DFT results

| Formula | Space group | System | Method | Remark | Result |
|---|---|---|---|---|---|
| cubic V | Im3̄m, cubic | tensile loading in the [100] direction, uniaxial stress state | r²SCAN | past the first instability in r2SCAN | true tensile stress σ at ε = 20% 17.1 GPa |
| W | Im-3m | ordered alloy with Te on 1 of 16 W sites, neutral W15Te cell of symmetry Pm-3m, in tension along [100], other stresses relaxed | r²SCAN | - | true tensile stress σ at ε = 15% 24.8 GPa; true tensile stress σ at ε = 16.2% 24.5 GPa; true tensile stress σ at ε = 17.5% 23.5 GPa |
| tetragonal ZrO₂ | P4₂/nmc, tetragonal | tetragonal structure, uniaxial tension along [110], other stresses relaxed | r²SCAN | past the first instability in r2SCAN | true tensile stress σ at ε = 50% 96.2 GPa; true tensile stress σ at ε = 52.5% 95.7 GPa; true tensile stress σ at ε = 55% 94.4 GPa |